DFT results

6-layer WS2 in the AbA/BcB/AbA/BcB/CaC/AbA stacking order, site letters run upward through the stack, cations lowercase and anions uppercase by rev-vdW-DF2 (remark: not checked against measurements) → interlayer distance between the facing atomic planes of layers 1 and 2 from the bottom 3.051 angstrom, interlayer distance between the facing atomic planes of layers 2 and 3 from the bottom 3.051 angstrom, interlayer distance between the facing atomic planes of layers 3 and 4 from the bottom 3.051 angstrom, interlayer distance between the facing atomic planes of layers 4 and 5 from the bottom 3.051 angstrom, interlayer distance between the facing atomic planes of layers 5 and 6 from the bottom 3.051 angstrom